Computed values

At the r2SCAN+D3(BJ) level, H2CdF4 [C2/m] (remark: doubtful) shows a lowest q = 0 optical phonon frequency ν_opt (minus sign if imaginary) of 94.99 cm⁻¹.